Formula, System, Functional, Remark, Result
Y substituting for Ti at the head-to-tail 90° (101) domain wall in tetragonal PbTiO3, "-1 charge state, defect on the (0.5, 0.5, 0.5) site of the nonpolar parent phase's unit cell, one defect for every 89 Å² of wall", PBEsol on r2SCAN+rVV10 geometries, "not checked against measurements; the periodic cell distorts the wall's potential step; uncorrected for its images' field, which can attract the wall; a lower bound", "overall barrier to wall passage through the defect, lower-barrier direction 0.163 eV; ΔE_barrier for the DW to pass the defect, overall, harder direction 0.164 eV"
Si dopant on the Hf site at the 180° (010) domain wall in orthorhombic Pca2_1 Hf0.5Zr0.5O2, "tetragonal pattern kept, polar layers in register, cation planes ordered alternately along c, -1% biaxial strain transverse to the polar axis, charge 0, defect at (0, 0, 0) (non-polar parent cell), 1 defect per 53 Å² of wall, path with O staying inside its cation tetrahedron", LDA on r2SCAN+rVV10 geometries, not checked against measurements; the wall slides freely from some places; an upper bound, "overall barrier to wall passage through the defect, lower-barrier direction 0.932 eV; ΔE_barrier for the DW to pass the defect, overall, harder direction 0.933 eV"
Mg in place of Zn paired with a vacancy of O at the 180° domain wall on (21-30) in wurtzite ZnO, "an IDB* with a kink every 2½ cells, whose step moves those kinks, charge 0, defect at (0.333, 0.667, 0) and (-0.333, 0.333, 0) of the non-polar parent's cell, one defect per 89 Å² of wall", LDA on r2SCAN+rVV10 geometries, not checked against measurements, "overall barrier to wall passage through the defect, lower-barrier direction 0.714 eV; ΔE_barrier for the DW to pass the defect, overall, harder direction 0.714 eV; intrinsic domain-wall motion barrier (no defect) for the same wall area 0.524 eV"